Computed values

| Formula | Case | Theory | Remark | Reaction energy of the ligand's uptake [eV] |
|---|---|---|---|---|
| (10-14) MnCl2 surface | reaction Mn(CH3CN)* + CH3CN(g) → Mn(CH3CN)2* at a top Mn atom (originally bonded to 5 Cl), cell area 1.58 nm² | r²SCAN+rVV10 | not checked against measurements; a state may be metastable | -0.61 |
| clean CuO(111) | reaction CuCl2(PMe3)* + PMe3(g) → CuCl2(PMe3)2* at a top Cu atom (originally bonded to 3 O), cell area 1.39 nm² | rev-vdW-DF2//r²SCAN+rVV10 | not checked against measurements; a state is an ion pair, not a neutral adsorbed molecule; a state may be metastable; an electron also moves, which the equation doesn't show; its electronic state is in doubt; r2SCAN+rVV10 distorts this crystal's cell | -0.94 |